When tetragonal K2AsOF5 (I4mm) is calculated with r2SCAN+SOC, the valence-band spin splitting is 0.00 meV and the spin splitting ΔCB is 0.00 meV.
When Y2Ag3SbSe6 (C2/m) is calculated with r2SCAN+SOC, the valence-band spin splitting is 0.00 meV, the linear spin-splitting coefficient for holes is 0.00 eV Å, the spin splitting ΔCB is 0.00 meV and the spin-splitting coefficient αCB is 0.00 eV Å.
We ran r2SCAN+SOC on triclinic C16H16N4O4 (P-1) and found that its valence-band spin splitting is 0.00 meV, its linear spin-splitting coefficient for holes is 0.00 eV Å, its spin splitting ΔCB is 0.00 meV and its spin-splitting coefficient αCB is 0.00 eV Å.
When tetragonal C4H2P2OCl4 (P-421m) is calculated with r2SCAN+SOC, the valence-band spin splitting is 0.00 meV and the spin splitting ΔCB is 0.00 meV.
When tetragonal LuAlO3 (LuAP) (I4/mcm) is calculated with r2SCAN+SOC, the valence-band spin splitting is 0.00 meV, the linear spin-splitting coefficient for holes is 0.00 eV Å, the spin splitting ΔCB is 0.00 meV and the spin-splitting coefficient αCB is 0.00 eV Å.
When hexagonal SnFrAs (P63mc) is calculated with r2SCAN+SOC, the valence-band spin splitting is 150 meV, the spin splitting ΔCB is 110 meV and the spin-splitting coefficient αCB is 1.2 eV Å.
We ran r2SCAN+SOC on hexagonal WSeS (tungsten sulfoselenide) (P-6m2) and found that its valence-band spin splitting is 430 meV and its spin splitting ΔCB is 23 meV.
When rhombohedral CdCs6F8 (R-3) is calculated with r2SCAN+SOC, the valence-band spin splitting is 0.00 meV, the linear spin-splitting coefficient for holes is 0.00 eV Å, the spin splitting ΔCB is 0.00 meV and the spin-splitting coefficient αCB is 0.00 eV Å.
When tetragonal Sr2Ba2As2O (I4/mmm) is calculated with r2SCAN+SOC, the valence-band spin splitting is 0.00 meV, the linear spin-splitting coefficient for holes is 0.00 eV Å, the spin splitting ΔCB is 0.00 meV and the spin-splitting coefficient αCB is 0.00 eV Å.
We ran r2SCAN+SOC on tetragonal CsTlCl3 (cesium thallium trichloride) (I4/m) and found that its valence-band spin splitting is 0.00 meV, its linear spin-splitting coefficient for holes is 0.00 eV Å, its spin splitting ΔCB is 0.00 meV and its spin-splitting coefficient αCB is 0.00 eV Å.
We ran r2SCAN+SOC on orthorhombic ZrInLiS4 (Imma) and found that its valence-band spin splitting is 0.00 meV, its linear spin-splitting coefficient for holes is 0.00 eV Å, its spin splitting ΔCB is 0.00 meV and its spin-splitting coefficient αCB is 0.00 eV Å.
We ran r2SCAN+SOC on triclinic Al2ZnB28 (P1) and found that its valence-band spin splitting is 1 meV and its spin splitting ΔCB is 2 meV.
We ran r2SCAN+SOC on FrP3O8 (P-3) and found that its valence-band spin splitting is 0.00 meV, its linear spin-splitting coefficient for holes is 0.00 eV Å, its spin splitting ΔCB is 0.00 meV and its spin-splitting coefficient αCB is 0.00 eV Å.
When triclinic C12H18Cl4N2 (P-1) is calculated with r2SCAN+SOC, the valence-band spin splitting is 0.00 meV, the linear spin-splitting coefficient for holes is 0.00 eV Å, the spin splitting ΔCB is 0.00 meV and the spin-splitting coefficient αCB is 0.00 eV Å.
When triclinic C11H6AgNO4 (P-1) is calculated with r2SCAN+SOC, the valence-band spin splitting is 0.00 meV, the linear spin-splitting coefficient for holes is 0.00 eV Å, the spin splitting ΔCB is 0.00 meV and the spin-splitting coefficient αCB is 0.00 eV Å.
We ran r2SCAN+SOC on CdSO4·H2O (P21/c) and found that its valence-band spin splitting is 0.00 meV, its linear spin-splitting coefficient for holes is 0.00 eV Å, its spin splitting ΔCB is 0.00 meV and its spin-splitting coefficient αCB is 0.00 eV Å.
We ran r2SCAN+SOC on triclinic C12H5Cl5 (P-1) and found that its valence-band spin splitting is 0.00 meV, its linear spin-splitting coefficient for holes is 0.00 eV Å, its spin splitting ΔCB is 0.00 meV and its spin-splitting coefficient αCB is 0.00 eV Å.
We ran r2SCAN+SOC on hexagonal SrSb2O6 (strontium metaantimonate) (P63/mcm) and found that its valence-band spin splitting is 0.00 meV, its linear spin-splitting coefficient for holes is 0.00 eV Å, its spin splitting ΔCB is 0.00 meV and its spin-splitting coefficient αCB is 0.00 eV Å.
When monoclinic GaPbBrCl2 (P21/m) is calculated with r2SCAN+SOC, the valence-band spin splitting is 0.00 meV, the linear spin-splitting coefficient for holes is 0.00 eV Å, the spin splitting ΔCB is 0.00 meV and the spin-splitting coefficient αCB is 0.00 eV Å.
We ran r2SCAN+SOC on orthorhombic Sr5B3O9Cl (C2221) and found that its valence-band spin splitting is 1 meV and its spin splitting ΔCB is 0.00 meV.
When triclinic C10H11ClN3O4P (P-1) is calculated with r2SCAN+SOC, the valence-band spin splitting is 0.00 meV, the linear spin-splitting coefficient for holes is 0.00 eV Å, the spin splitting ΔCB is 0.00 meV and the spin-splitting coefficient αCB is 0.00 eV Å.
When Li6Y(BO3)3 (P21/c) is calculated with r2SCAN+SOC, the valence-band spin splitting is 0.00 meV, the linear spin-splitting coefficient for holes is 0.00 eV Å, the spin splitting ΔCB is 0.00 meV and the spin-splitting coefficient αCB is 0.00 eV Å.
We ran r2SCAN+SOC on C11H12O2 (P-1) and found that its valence-band spin splitting is 0.00 meV, its linear spin-splitting coefficient for holes is 0.00 eV Å, its spin splitting ΔCB is 0.00 meV and its spin-splitting coefficient αCB is 0.00 eV Å.
We ran r2SCAN+SOC on orthorhombic W2TaBiO10 (Amm2) and found that its valence-band spin splitting is 12 meV, its spin splitting ΔCB is 7 meV and its spin-splitting coefficient αCB is 0.20 eV Å.